Calculated properties

| compound | space group | functional | average volume per atom [Å3/atom] |
|---|---|---|---|
| CuBiO3 | P21/c | r2SCAN+D3(BJ)-ATM | 13.3 |
| V<sub>6</sub>Ni<sub>3</sub>Pt | Amm2, no. 38 | SOGGA | 12.2 |
| Hf<sub>4</sub>Sb<sub>2</sub>AsP | P-3m1, no. 164 | DFT (PBEsol) | 20.5 |
| LiAgSc<sub>2</sub>Se<sub>4</sub> | I-4, no. 82 | r2SCANh | 26.9 |
| HfSn<sub>2</sub>SiO<sub>8</sub> | Immm, no. 71 | DFT (PBEsol) | 11.2 |
| AgAlSnSe<sub>4</sub> | Imma, no. 74 | SevenNet-0 (machine-learned potential) | 24.8 |
| Mn<sub>2</sub>Ge | P-62m, no. 189 | DFT (PBEsol) | 13.2 |
| Cu<sub>4</sub>As | I4/m, no. 87 | PET-MAD-S 1.6 (machine-learned potential) | 12.5 |
| Hf<sub>4</sub>Ir<sub>4</sub>Co<sub>4</sub>Zn<sub>3</sub>In | P-43m, no. 215 | PET-OMat-S (machine-learned potential) | 15.2 |
| Ir<sub>2</sub>Pd<sub>3</sub> | R-3m, no. 166 | SevenNet-l3i5 (machine-learned potential) | 15.2 |
| YCoSn | Pnma, no. 62 | r2SCAN meta-GGA | 20.1 |
| Zr<sub>5</sub>Fe<sub>4</sub>Rh | P4/mmm, no. 123 | MACE-MPA-0 (machine-learned potential) | 16.4 |
| TiTa<sub>2</sub>Ru<sub>5</sub>Al<sub>2</sub> | P4/mmm, no. 123 | MACE-MPA-0 (machine-learned potential) | 14.7 |
| Mg<sub>2</sub>YGa<sub>4</sub> | C2/c, no. 15 | PET-OMat-S (machine-learned potential) | 20.1 |
| Co<sub>2</sub>NiCu | I-4m2, no. 119 | DFT (PBEsol) | 10.6 |
| HfCoSi2 | Cmcm | r2SCAN meta-GGA | 14.2 |